DFT results

| compound | symmetry | theory | remark | LO phonon at Γ [cm⁻¹] |
|---|---|---|---|---|
| zircon-type HoPO4 | - | r2SCAN meta-GGA | the highest of several in any direction | 1185 |
| spinel ZnMn2O4 | - | PBE+D3 | the highest of several in any direction | 669 |
| CuCrO2 | R-3m | BLYP | the highest of several in any direction | 674 |
| I1 Sb1 Se1 | Pnma, no. 62 | r2SCAN+D4 | the highest of several in any direction | 224 |
| brucite (Mg(OH)2) | - | HSE06+D3 | the highest of several in any direction | 3924 |
| Ruddlesden-Popper Sr2TiO4 | - | GGA-PBEsol | the highest of several in any direction | 724 |
| orthorhombic GdFeO3 | - | RPBE | the highest of several in any direction | 522 |
| Cs2 O4 S1 | Pnma, no. 62 | HSE06+D3 | the highest of several in any direction | 1190 |